DFT results

HSE06 on r2SCAN+rVV10 geometries predicts that (Zn, W)-codoped AlN in the rocksalt structure (12.5% and 4.17% of cation sites, respectively) (stress-free, one quasi-random Al40Zn6W2N48 cell) (remark: this method missed its lab check) has a calculated electronic band gap (counting any defect levels) of 2.00 eV. DD-PBE0 on r2SCAN+rVV10 geometries predicts that a BaTiO3-based perovskite alloy with 4 La on the Ba sublattice and 4 Ga on the Ti sublattice per 8 formula units (one quasi-random cell, stress-free, space group Cc) (remark: not checked against measurements) has a calculated electronic band gap of 4.09 eV.